Ru(0001)-(1×1)-H with H in all fcc hollows, surface Ru atom (bonded to 3 H and 9 Ru, and to Br of the adsorbate; 0.1 Å above the adsorbate-free surface's top heavy atom) beside reacted Br2 (split into 2 × Br (on Ru)), coverage = 0.99/nm2 by RPBE ΔSCF on r²SCAN+rVV10 geometries (remark: other products may be lower) => Ru 3d5/2 binding energy (referenced to the Fermi level, calibrated to one measured line) 279.96 eV, Ru 3d5/2 relative binding energy (substrate line set to zero) -0.04 eV